## cubic Cu7Pb in Fm-3m
r2SCAN meta-GGA results
ν_VRH: 0.371
polycrystalline P-wave velocity: 4.167 km/s
transverse sound velocity vt of the polycrystalline aggregate: 1.888 km/s
Debye temperature from elastic constants: 267.5 K

## cubic Rh7Cd in Fm-3m
N12 results
ν_VRH: 0.285
polycrystalline P-wave velocity: 5.697 km/s
transverse sound velocity vt of the polycrystalline aggregate: 3.122 km/s
Debye temperature from elastic constants: 427.4 K

## cubic Sc4SnTe3 in Pm-3m
GGA-PBEsol results
ν_VRH: 0.281
polycrystalline P-wave velocity: 4.532 km/s
transverse sound velocity vt of the polycrystalline aggregate: 2.499 km/s
Debye temperature from elastic constants: 285.6 K

## monoclinic Au3Bi3Te5Se in Cm
r2SCAN meta-GGA results
ν_VRH: 0.329
polycrystalline P-wave velocity: 2.144 km/s
transverse sound velocity vt of the polycrystalline aggregate: 1.083 km/s
Debye temperature from elastic constants: 114.9 K

## cubic Be4OsGe in F-43m
r2SCAN meta-GGA results
ν_VRH: 0.316
polycrystalline P-wave velocity: 5.844 km/s
transverse sound velocity vt of the polycrystalline aggregate: 3.030 km/s
Debye temperature from elastic constants: 475.5 K

## cubic NaUO3 in Pm-3m
LDA+U results
ν_VRH: 0.322
polycrystalline P-wave velocity: 5.917 km/s
transverse sound velocity vt of the polycrystalline aggregate: 3.033 km/s
Debye temperature from elastic constants: 404.0 K

## trigonal CaZrN2O8 in P-3
GGA-PBEsol results
remark: doubtful: two programs disagree under PBEsol
ν_VRH: 0.291
transverse sound velocity vt of the polycrystalline aggregate: 2.802 km/s
Debye temperature from elastic constants: 419.8 K

## cubic RuNi3 in Pm-3m
DFT-LDA results
ν_VRH: 0.318
polycrystalline P-wave velocity: 6.429 km/s
transverse sound velocity vt of the polycrystalline aggregate: 3.321 km/s
Debye temperature from elastic constants: 500.5 K

## cubic Ba6ZrO8 in Fm-3m
HSE06 hybrid DFT results
ν_VRH: 0.276
polycrystalline P-wave velocity: 4.942 km/s
transverse sound velocity vt of the polycrystalline aggregate: 2.748 km/s
Debye temperature from elastic constants: 332.0 K

## cubic Cr3Al in Pm-3n
r2SCAN meta-GGA results
ν_VRH: 0.265
polycrystalline P-wave velocity: 7.867 km/s
transverse sound velocity vt of the polycrystalline aggregate: 4.447 km/s
Debye temperature from elastic constants: 647.0 K

## cubic Cd3MgO in Pm-3m
HSEsol+SOC results
ν_VRH: 0.447

## cubic MoMg6 in Fm-3m
GGA-PBEsol results
ν_VRH: 0.303
polycrystalline P-wave velocity: 5.640 km/s
transverse sound velocity vt of the polycrystalline aggregate: 3.000 km/s
Debye temperature from elastic constants: 357.6 K

## cubic BaSrHgSn in F-43m
BEEF-vdW results
ν_VRH: 0.207
polycrystalline P-wave velocity: 2.884 km/s
transverse sound velocity vt of the polycrystalline aggregate: 1.752 km/s
Debye temperature from elastic constants: 173.8 K

## cubic ZrAu7 in Fm-3m
DFT-LDA results
ν_VRH: 0.395
polycrystalline P-wave velocity: 3.823 km/s
transverse sound velocity vt of the polycrystalline aggregate: 1.593 km/s
Debye temperature from elastic constants: 208.3 K

## monoclinic MnFePdNi in P2/m
r2SCAN meta-GGA results
remark: not the ground state
ν_VRH: 0.323
polycrystalline P-wave velocity: 5.237 km/s
transverse sound velocity vt of the polycrystalline aggregate: 2.680 km/s
Debye temperature from elastic constants: 377.7 K

## half-Heusler NbIrGe in F-43m
DFT-LDA results
ν_VRH: 0.331
polycrystalline P-wave velocity: 5.335 km/s
transverse sound velocity vt of the polycrystalline aggregate: 2.681 km/s
Debye temperature from elastic constants: 346.7 K